DFT results

Sn2AsSe (R-3m, no. 166) | optB86b-vdW | cell volume per atom 25 Å3/atom
CoAgTe4 (P2/m, no. 10) | PBEsol | min. optical phonon freq. at Γ (imag. as negative) 63.15 1/cm
CsGaTe2 (P-1, no. 2) | HSE06 | calculated minimum direct band gap 2.608 eV | harmonic mean of the directional hole effective masses 0.601 m₀
Cu10SnGe (C2/m, no. 12), under 6 GPa | HISS | calculated E_g 0.0 eV
TiGe (Immm, no. 71) | PBEsol | min. optical phonon freq. at Γ (imag. as negative) -33.34 1/cm
HfTaAlC (P-6m2, no. 187) | HSE06 | density of states N(E) averaged over approximately E_F ± 0.2 eV 0.251 states/eV per atom
FrAu2CuSe2 (C2/m, no. 12) | r2SCAN+D3(BJ) | electron band mass 0.35 m₀
ZnYGaSn (Pmmm, no. 47) | PBEsol (remark: doubtful) | average Fermi velocity 6.523 10⁵ m/s
MnCdSe2 (R-3m, no. 166) | HSE06 | calculated E_g 0.0 eV
CaCdCu4O6 (Pmm2), -3% biaxial strain in the (100) plane | PBEsol | cell volume per atom 11 Å3/atom
MgCu2SiSSe3 (Cm, no. 8) | PBEsol (remark: doubtful) | mean electronic dielectric constant ε_∞ 8.173 | mean long-wavelength refractive index 2.859
ZrSnPtS6 (P3m1, no. 156) | HSE06+D3(BJ) | calculated minimum direct band gap 1.867 eV